DFT results

r²SCAN run on iridium in Fm-3m, No. 225, (111) cleavage through a layer of substitutional Cu on Ir sites, 3.91 Cu per nm² or 1 per 4 primitive cells of the plane, neutral cell, cut between atomic planes 2.22 Å apart finished: traction at a rigid opening displacement of 0.25 Å = 34.3 GPa, traction at a rigid opening displacement of 0.45 Å = 40.0 GPa, traction at a rigid opening displacement of 0.65 Å = 37.3 GPa, traction at a rigid opening displacement of 0.9 Å = 29.7 GPa, traction at a rigid opening displacement of 1.4 Å = 15.3 GPa, traction at a rigid opening displacement of 2.2 Å = 4.56 GPa
r²SCAN run on AlN in P63mc, cleavage through a sheet of S on N sites in the (10-10) plane, wurtzite structure, 1.62 S per nm² or 1 per 4 primitive cells of the plane, neutral cell, cut between atomic planes 1.79 Å apart, with Al and N outermost on both sides finished: traction at a rigid opening displacement of 0.25 Å = 34.9 GPa, traction at a rigid opening displacement of 0.45 Å = 40.3 GPa, traction at a rigid opening displacement of 0.65 Å = 37.6 GPa, traction at a rigid opening displacement of 0.9 Å = 30.2 GPa, traction at a rigid opening displacement of 1.4 Å = 15.4 GPa, traction at a rigid opening displacement of 2.2 Å = 4.34 GPa